Simulation summary

We ran r2SCAN on Y$_3$Sc$_2$SiTe$_5$ (C2/m) and found that its electronic density of states near the Fermi level (within about 0.4 eV) is 0.301 states/eV per atom and its energy relative to the composition-weighted average of Sc$_5$SiTe$_5$ and Y$_5$SiTe$_5$ in their C2/m forms is 11.91 meV/atom.